DFT results

compound	system	theory	remark	⟨Z*$_{aa}$⟩ of O [e]	average Born dynamical charge of O along b [e]	mean oxygen Born dynamical charge along c [e]
perovskite SrZrO$_3$ supercell of 8 formula units with 1 Zr replaced by Sc and another 1 by Nb	lowest-energy config. found, stress = 0, SG P-1, pseudocubic a ≤ b ≤ c	PBEsol on r2SCAN+rVV10 geometries	not checked against measurements	-2.80	-2.83	-2.83